First-principles data

ZnAgCsS2 (Cmme) was studied in r2SCAN+rVV10, where its density-of-states mass of conduction electrons equals 0.59 m0, its electron effective density of states (Nc) at 300 K equals 1.1e+19 cm⁻³, its energy distance from the lowest conduction band to the next equals 0.14 eV, its hole mass equals 0.95 m0, its density-of-states mass md* for holes equals 2.3 m0 and its effective density of states at the valence band edge at 300 K equals 8.8e+19 cm⁻³.
Within r2SCAN, Er2Mg2Ru (I4/mmm) is found to have an interband contribution to ε2 at 3 eV of 9.9 and an interband contribution to ε2 at 5 eV of 6.6.
IrRh2Mo (Amm2) was studied in r2SCAN, where its Fermi-level density of states g(EF) in the presence of SOC equals 0.74 per eV per atom.
Fe2TlRbBr8 (P-1) was studied in r2SCAN+U+rVV10, where its Fe-projected spin moment magnitude from a calculation with spin-orbit coupling equals 3.88 μB.